With DFT (PBEsol), we obtain for a gold-for-magnesium substitution (site 1 of 2) in CaMg$_3$H$_8$ (Immm) (1-in-6 replacement) (remark: doubtful: it relaxed to a cell whose proportions differ from the given one's by over 8%) a substitution energy of 2.43 eV.

Calculations on a gallium-for-titanium substitution in Ti$_3$Si$_3$N$_8$ (P-6) (1-in-6 replacement) with DFT-LDA (remark: doubtful: it includes the strain energy of another functional's geometry) yield a substitution energy of 3.82 eV.

Calculations on an aluminum-for-silicon substitution in SnSiC$_2$ (R3m) (1-in-7 replacement) with DFT (PBEsol) (remark: doubtful: it includes the strain energy of another functional's geometry) yield a substitution energy of 0.74 eV.

With PBE+D3(BJ), we obtain for an antimony-for-bismuth substitution in Bi$_2$Pd (I4/mmm) ((001)-oriented, in-plane biaxial strain of -1.2%, 1 of 18 sites doped) a substitution energy of 0.00 eV.

Calculations on a boron-for-aluminum substitution (next to 5 Al and 7 Cu) in Cu$_3$Al$_4$ (C2/m) (1-in-20 replacement) with DFT (PBE) yield a substitution energy of 1.66 eV.

With DFT-LDA, we obtain for a magnesium-for-zinc substitution (site 1 of 5) in HgZn$_5$S$_3$Se$_3$ (P3m1) (1-in-15 replacement) (remark: doubtful: it includes the strain energy of another functional's geometry) a substitution energy of -1.27 eV.

With DFT (PBE), we obtain for an oxygen-for-nitrogen substitution in cubic Hf$_3$N$_4$ (I-43d) (1-in-16 replacement) a substitution energy of -1.83 eV.

With DFT (PBEsol), we obtain for a zirconium-for-titanium substitution (site 3 of 3) in Ti$_3$Ta$_3$Al$_2$C$_4$ (P3m1) (1-in-12 replacement) a substitution energy of 0.31 eV.